{"formula": "In2GaP2As", "sg": "Cm", "case": "(010) surface, 10.2 Å film", "xc": "SCAN+rVV10", "E_vac − E_VBM [eV]": 5.29}
{"formula": "CaMgO2", "case": "(010) slab, about 9 Å thick, with copper in place of the outermost magnesium", "xc": "DFT-HSE06", "E_vac − E_VBM [eV]": 5.17}
{"formula": "InAl4PSb4(100) surface", "sg": "I-4, tetragonal", "case": "slab thickness = 9.6 Å", "xc": "HSEsol", "E_vac − E_VBM [eV]": 5.25}
{"formula": "Sr2SbSnP", "sg": "P21/m", "case": "(010) surface, 13.2 Å film", "xc": "optB88-vdW", "E_vac − E_VBM [eV]": 3.95}
{"formula": "HgGeSb2(110) surface", "sg": "I-42d, tetragonal", "case": "slab thickness = 11.2 Å", "xc": "GAM", "E_vac − E_VBM [eV]": 4.46}
{"formula": "Cs2SiH6(110) surface", "sg": "Fm-3m, cubic", "case": "slab thickness = 8.9 Å", "xc": "DFT-PBEsol", "E_vac − E_VBM [eV]": 4.32}
{"formula": "ordered Mg0.5Zn0.5O(100) surface", "sg": "Pmma, orthorhombic", "case": "slab thickness = 10.6 Å", "xc": "DFT-r2SCAN", "E_vac − E_VBM [eV]": 5.32}
{"formula": "ZrGeO4(010) surface", "sg": "P21/c, monoclinic", "case": "slab thickness = 9.3 Å", "xc": "DFT-HSE06", "E_vac − E_VBM [eV]": 8.71}